Computed values

| Formula | Space group | Case | Theory | Remark | Vertical absorption energy for exciting a valence band electron to the defect at charge +2 [eV] |
|---|---|---|---|---|---|
| monoclinic HfO2 | P21/c | Sr on Hf's site, net spin 2 μB at charge +2 and 1 μB at charge +1, in a metastable form at charge +2 | DD-r2SCAN | the host also self-traps holes; such values missed their lab check | 2.18 |